Simulation summary

cubic BaMoO3(100) on cubic RbF(100) was studied in r²SCAN+rVV10 with HSE06 band edges (remark: this method failed a lab check: a barrier's change between two metals on one substrate), where its electron barrier equals 1.12 eV and its hole barrier equals 6.63 eV.

the cubic GaN(110)/trigonal CaMg2N2(0001) interface was studied in r²SCAN+rVV10, where its work of separation equals 1.83 J/m², its shortest distance across equals 2.02 Å and its interface dipole equals 1.95 eV.

the monoclinic V2O5(001)/trigonal SnS2(0001) interface was studied in r²SCAN+rVV10, where its work of separation equals 0.190 J/m², its shortest distance across equals 3.09 Å and its interface dipole equals 0.521 eV.

Within r²SCAN+rVV10, Pm-3m MgAu(100) on Fm-3m TiN(100) is found to have a work of separation of 1.43 J/m², a shortest distance across of 2.79 Å and a contact potential of 1.97 eV.

Within r²SCAN+rVV10, the cubic VN(100)/orthorhombic CrB(010) interface is found to have a work of separation of 5.60 J/m², a shortest distance across of 1.90 Å and a contact potential of -0.474 eV.

Experiment gives Ni on HfO2 a Schottky barrier for electrons of 3.4 eV (ALD film on (100) Si, internal photoemission). Ni(001) bonded to tetragonal zirconia-structured HfO2(001) was studied in r²SCAN+rVV10 with HSE06 band edges, where its electron barrier equals 1.86 eV.

the orthorhombic CaB2O4(001)/cubic InP(110) interface was studied in r²SCAN+rVV10, where its work of separation equals 0.435 J/m², its shortest distance across equals 2.22 Å and its interface dipole equals -0.792 eV.

PaCoNi2Be2 (space group #65) was studied in DFT-r2SCAN, where its density equals 9.84 g/cm³, its cohesive energy equals 5.01 eV/atom and its states at Fermi level equals 0.571 per eV per atom.

ZrReSi (space group #189) was studied in DFT-r2SCAN, where its density equals 10.56 g/cm³, its cohesive energy equals 6.80 eV/atom and its states at Fermi level equals 0.24 per eV per atom.

Within r²SCAN+rVV10, TiN(001) bonded to LiF(001) is found to have a spacing of 2.22 Å.

InZr2SbTe2 (space group #115) was studied in DFT-r2SCAN, where its shear modulus equals 55 GPa and its Young's modulus equals 137 GPa.

Within HSE06 + SOC, the Al0.6875Ga0.3125N/GaN heterojunction, coherently strained to (0001)-oriented GaN (remark: this method failed a lab check: barrier for holes) is found to have a hole barrier from the first layer into the second of -0.410 eV.

Within DFT-r2SCAN, Pd5InTe2 (space group I4/mmm) is found to have a volume of 20.9 Å³ per atom.

Hf8Ga4N (space group P4/mmm) was studied in DFT-r2SCAN, where its formation energy equals -0.56 eV per atom.

Hf(0001) bonded to KMgF3(110) was studied in r²SCAN+rVV10, where its spacing equals 1.42 Å.

a cubic GaAs(110)/palmierite-type Ba3V2O8(01-12) heterostructure was studied in r²SCAN+rVV10 with HSE06 band edges, where its valence offset (film less substrate) equals 3.73 eV and its conduction offset (film less substrate) equals -0.302 eV.

the rhombohedral Sb(0001)/trigonal CaI2(0001) interface was studied in r²SCAN+rVV10, where its shortest distance across equals 4.20 Å and its interface dipole equals 0.292 eV.

Cd(0001) on HfO2(101) (tetragonal zirconia structure) was studied in r²SCAN+rVV10, where its spacing equals 2.60 Å.

the hexagonal Pt2Ge(10-10)/cubic BeS(110) interface, coincidence cell 2 was studied in r²SCAN+rVV10 (remark: this method failed a lab check: work of separation), where its work of separation equals 1.05 J/m².

the α-Al(100)/cubic Cu3TaS4(100) interface was studied in r²SCAN+rVV10, where its shortest distance across equals 2.49 Å.

Within r²SCAN+rVV10, the tetragonal TiSb2(110)/hexagonal AlN(10-10) interface, coincidence cell 2 is found to have a shortest distance across of 2.01 Å and an interface dipole of 1.08 eV.

Cr(110) bonded to Mo2C(111) was studied in r²SCAN+rVV10, where its work of separation equals 3.57 J/m², its work of adhesion (at most twice the metal's surface energy) equals 3.57 J/m², its contact angle equals 82.0 degrees and its spacing equals 1.22 Å.

Within DFT-r2SCAN, WRe3CoIr3 (space group #187) is found to have a volume of 14.1 Å³ per atom.

Within a dielectric-dependent hybrid + SOC, PbTi0.25Ge0.75O3/CaSnO3 on SrTiO3(001) is found to have a hole barrier from the first layer into the second of 1.70 eV, a theoretical first layer's gap of 2.62 eV and a theoretical second layer's gap of 5.19 eV.

a cubic NaBr(110)/tetragonal K2PdCl4(001) heterostructure, coincidence cell 2 was studied in r²SCAN+rVV10 with HSE06 band edges, where its valence offset (film less substrate) equals 0.0295 eV and its conduction offset (film less substrate) equals 2.32 eV.

Within r²SCAN+rVV10, F-43m CdSe(110) on I-42d AgGaS2(101) is found to have a work of separation of 0.650 J/m², a shortest distance across of 2.37 Å and an interface dipole of -0.300 eV.

a cubic SrF2(110)/tetragonal Ba2ZrO4(001) heterostructure, coincidence cell 2 was studied in r²SCAN+rVV10 with HSE06 band edges, where its valence offset (film less substrate) equals -3.47 eV and its conduction offset (film less substrate) equals 0.987 eV.

the cubic CdS(111)A/rhombohedral TlErS2(0001) interface was studied in r²SCAN+rVV10, where its work of separation equals 0.326 J/m² and its shortest distance across equals 3.36 Å.

Within DFT-HSE06, Na3CuTa4O12 (space group #137) is found to have a theoretical band gap of 1.25 eV.

Within r²SCAN+rVV10 with HSE06 band edges, a cubic Ca3BiN(100)/cubic CsPbF3(100) heterostructure, coincidence cell 2 is found to have a valence offset (film less substrate) of 3.03 eV and a conduction offset (film less substrate) of 0.976 eV.

Within r²SCAN+rVV10 with HSE06 band edges, a cubic CsF(100)/2H delafossite AgAlO2(10-10) heterostructure is found to have a valence offset (film less substrate) of -1.46 eV and a conduction offset (film less substrate) of 3.00 eV.

an IrO2(110) contact to 1L ZrS2 was studied in r²SCAN+rVV10 with HSE06 band edges (remark: this method failed a lab check: a barrier's change between two contacts, against spectra), where its electron barrier equals 0.853 eV and its hole barrier equals 1.13 eV.